2H-MoSe<sub>2</sub> by r2SCAN+rVV10 -> combined compliance S11 + S12 (0 K) 4.61 1/TPa, elastic compliance constant s<sub>13</sub> at T = 0 K -1.78 1/TPa, elastic compliance constant s<sub>33</sub> at T = 0 K 28.6 1/TPa
IrF<sub>3</sub> in R-3c by DFT (r2SCAN) -> combined compliance S11 + S12 (0 K) 16.2 1/TPa, elastic compliance constant s<sub>13</sub> at T = 0 K -9.60 1/TPa, elastic compliance constant s<sub>33</sub> at T = 0 K 21.8 1/TPa